Simulation summary

- β-Al0.25In0.25Ga1.5O3/β-(Al0.75In0.25)2O3 (substrate: β-Al0.5In0.5GaO3(010)): a dielectric-dependent hybrid+SOC (remark: this method failed a lab check: barrier for holes) valence band step from the second layer to the first layer 0.251 eV
- GaN/AlN (substrate: Al0.625Ga0.375N(10−10)): HSE06+SOC (remark: this method failed a lab check: barrier for holes) valence band step from the second layer to the first layer 0.916 eV [measured: the interface of AlN with GaN (wurtzite): valence band offset 0.6 eV (GaN's edge is the higher, film, GaN grown on AlN, c-plane sapphire substrate, XPS)]
- β-Al0.25Ga1.75O3/β-Al1.25In0.25Ga0.5O3 on β-Al0.5Ga1.5O3(001): a dielectric-dependent hybrid+SOC (remark: this method failed a lab check: barrier for holes) valence band step from the second layer to the first layer 0.180 eV
- β-Ga2O3/β-AlIn0.25Ga0.75O3 (substrate: β-Ga2O3(−201)): a dielectric-dependent hybrid+SOC (remark: this method failed a lab check: barrier for holes) valence band step from the second layer to the first layer 0.0388 eV